Simulation summary

According to DFT (r2SCAN), Ag5AuSe4 [C2/m] has a main component Vzz of the EFG tensor at Au of 16.0 ×10²¹ V/m², an EFG asymmetry parameter η at the Au site of 0.65, an Au quadrupolar coupling magnitude of 212 MHz and an Au NQR frequency ν_NQR (highest line) of 113 MHz.

According to hybrid DFT (HSE06), Ba2YbTaO6 [R-3] has a theoretical Eg^dir of 5.03 eV.

At the HSE06 with spin–orbit coupling level, holes in full-Heusler Fe2NbAl [Fm-3m] shows a Seebeck coefficient (1e+18 cm⁻³ doping, 300 K) of 430 μV/K, a Seebeck coefficient (1e+19 cm⁻³ doping, 300 K) of 240 μV/K, a Seebeck coefficient (1e+20 cm⁻³ doping, 300 K) of 100 μV/K and a Seebeck coefficient (1e+21 cm⁻³ doping, 300 K) of 40 μV/K.

According to DFT (r2SCAN), NaHg2GaF8 [P2/m] has a Hg quadrupolar coupling magnitude of 64.8 MHz and a Hg NQR frequency ν_NQR (highest line) of 34.9 MHz.

According to DFT (r2SCAN), gold-197 Mössbauer spectra of La2Au [I4/mcm] has a quadrupole splitting (QS) at the Au site of 0.79 mm/s, a main component Vzz of the EFG tensor at Au of 7.45 ×10²¹ V/m² and an EFG asymmetry parameter η at the Au site of 0.00.

At the r²SCAN+rVV10 level, the 197Au Mössbauer spectrum of RbPdAuCl6 [Cm] shows a quadrupole splitting (QS) at the Au site of 0.55 mm/s, a main component Vzz of the EFG tensor at Au of 4.84 ×10²¹ V/m² and an EFG asymmetry parameter η at the Au site of 0.69.

According to DFT (r2SCAN), PdRhIrS4 [Imma] has a main component Vzz of the EFG tensor at Ir of -11.2 ×10²¹ V/m², an EFG asymmetry parameter η at the Ir site of 0.20, an Ir quadrupolar coupling magnitude of 221 MHz and an Ir NQR frequency ν_NQR (highest line) of 111 MHz.

At the DFT (r2SCAN) level, Nb2Fe3Ir [R-3m] shows a main component Vzz of the EFG tensor at Ir of -6.12 ×10²¹ V/m², an EFG asymmetry parameter η at the Ir site of 0.00, an Ir quadrupolar coupling magnitude of 121 MHz and an Ir NQR frequency ν_NQR (highest line) of 60.4 MHz.

According to DFT (r2SCAN), Na2CrPuS4 [P2/m] has a number of electrons in occupied 3d states per Cr atom of 4.6, an occupied Cr 3d band center relative to the Fermi level of -3.12 eV, a number of electrons in occupied 6d states per Pu atom of 2.2, a number of electrons in occupied 5f states per Pu atom of 5.3, an occupied Pu 5f band center relative to the Fermi level of -0.98 eV and a number of electrons in occupied 3p states per S atom of 4.8.

At the DFT (r2SCAN) level, AgInHfS4 [Imma] shows a polaronic hole mass of 0.77 mₑ.

At the r²SCAN+rVV10 with HSE06 band edges level, N substituting for Te (N_{Te}) in As2TeSe2 [C2/m] (in the growth that favours it most) shows an energy of defect formation with the Fermi level at the gap centre of 2.64 eV.

According to DFT (r2SCAN), Sc6MnP2 [P-62m] has a mean spins by Hirshfeld partitioning (Mn) of 2.99 μB.

At the r²SCAN+U level, ZnFe(O2)F5 [Imma] shows a magnetisation μ0M of 0.19 T.

According to r²SCAN with HSE06 band edges, As on Ge's site in type-II clathrate Ge [Fd-3m] (site 8a at 0.12 0.12 0.12, in the growth that favours it most) (remark: further charges may be stable) has a defect formation energy of the +1 charge state for EF at the valence band edge of -0.89 eV and a defect formation energy of the 0 charge state for EF at the valence band edge of 0.51 eV.

According to DFT (r2SCAN), Hf(CN2)2 [Pbcn] (at 300 K) has a phononic part of the thermal conductivity of 2.6 W m-1 K-1, a lattice thermal conductivity without isotope scattering of 2.6 W m-1 K-1, a phonon thermal conductivity for a grain size of 100 nm of 2.1 W m-1 K-1, a lattice component of thermal diffusivity of 1.6 mm²/s and a heat-capacity-weighted phonon–phonon linewidth in per cent of frequency of 2.2.

According to DFT (r2SCAN), CaAuGa3 [I4mm] has an Au quadrupolar coupling magnitude of 233 MHz and an Au NQR frequency ν_NQR (highest line) of 117 MHz.

According to r²SCAN+U, Rb3Cu2HgF9 [C2] has a Hg quadrupolar coupling magnitude of 45.4 MHz and a Hg NQR frequency ν_NQR (highest line) of 26.2 MHz.

At the r²SCAN+rVV10 level, trigonal germanium dioxide (10-11) with a rhombohedral iridium trifluoride (10-14) overlayer shows a work of separation (WoS) of 1.69 J m⁻² and an interface dipole (ID) of -0.26 eV.

According to HSE06 with spin–orbit coupling, holes in Ca2SnO2S2 [C2/m] has a Seebeck coefficient (1e+18 cm⁻³ doping, 600 K) of 739 μV/K, a Seebeck coefficient (1e+19 cm⁻³ doping, 600 K) of 541 μV/K, a Seebeck coefficient (1e+20 cm⁻³ doping, 600 K) of 344 μV/K and a Seebeck coefficient (1e+21 cm⁻³ doping, 600 K) of 161 μV/K.

At the HSE06 with spin–orbit coupling level, holes in AgZnF3 [Pm-3m] shows a Seebeck coefficient (1e+18 cm⁻³ doping, 900 K) of 955 μV/K, a Seebeck coefficient (1e+19 cm⁻³ doping, 900 K) of 757 μV/K, a Seebeck coefficient (1e+20 cm⁻³ doping, 900 K) of 558 μV/K and a Seebeck coefficient (1e+21 cm⁻³ doping, 900 K) of 361 μV/K.

According to r²SCAN with spin–orbit coupling, Sc2S3 [C2/c] has a Seebeck coefficient S of the undoped material at 600 K of -316 μV/K.

According to GW (G0W0@r²SCAN), Cu2CdGeTeS3 [Cm] has a theoretical E_gap of 1.16 eV.

At the DFT (r2SCAN) level, TlAg2CaF8 [P2/m] shows a quadratic spin-wave dispersion coefficient of 120 meV Å² and a micromagnetic exchange constant of 0.29 pJ/m.

According to DFT (r2SCAN), 33R-SiC (remark: signs depend on the cell's orientation) has a linear electro-optic coefficient r51 of 0.29 pm/V, a linear electro-optic coefficient r13 of 0.29 pm/V, a linear electro-optic coefficient r33 of -0.24 pm/V and a linear electro-optic coefficient r22 of -0.04 pm/V.